First-principles data

At the r2SCAN meta-GGA level, monoclinic Y<sub>2</sub>RhZn<sub>3</sub> (space group Cm) shows a bulk modulus of 88 GPa.

According to r2SCAN meta-GGA, monoclinic Ca<sub>3</sub>Pt<sub>2</sub>Zn<sub>4</sub> (space group C2/m) has a bulk modulus of 52 GPa.

According to r2SCAN+rVV10, tetragonal FeRhSe<sub>2</sub> (space group P-4m2) has a bulk modulus of 42 GPa.

According to r2SCAN+rVV10, monoclinic PtSnS<sub>4</sub> (space group C2/m) has a bulk modulus of 45 GPa.

According to r2SCAN+rVV10, C10H12O14Y2 (space group P-1) has a bulk modulus of 25 GPa.

At the r2SCAN meta-GGA level, tetragonal Y<sub>5</sub>GaSi<sub>2</sub> (space group I4/mcm) shows a bulk modulus of 64 GPa.

According to r2SCAN meta-GGA, tetragonal LaAu<sub>2</sub>Al<sub>2</sub> (space group I4/mmm) has a bulk modulus of 102 GPa.

According to r2SCAN+rVV10, Mg2TeS (space group R3m) has a bulk modulus of 46 GPa.

According to r2SCAN+rVV10, β-SeO<sub>2</sub> has a bulk modulus of 31 GPa.

At the r2SCAN meta-GGA level, Eu5(PO4)3Cl (space group P63/m) shows a bulk modulus of 78 GPa.

At the r2SCAN meta-GGA level, trigonal ScZrCu<sub>2</sub>Sn<sub>2</sub> (space group P3m1) shows a bulk modulus of 101 GPa.

According to r2SCAN meta-GGA, tetragonal Zr<sub>2</sub>NiPdCu<sub>2</sub>Ga<sub>2</sub> (space group P-4m2) has a bulk modulus of 153 GPa.

According to r2SCAN meta-GGA, tetragonal YZr<sub>8</sub> (space group I4/mmm) has a bulk modulus of 77 GPa.

According to r2SCAN+rVV10, hexagonal Ho<sub>5</sub>Sb<sub>3</sub> (space group P6<sub>3</sub>/mcm) has a bulk modulus of 76 GPa.

According to r2SCAN meta-GGA, Sc2NiIrAl4 (space group Amm2) has a bulk modulus of 119 GPa.

At the r2SCAN meta-GGA level, GaAl4P5 (space group Imm2) shows a bulk modulus of 90 GPa.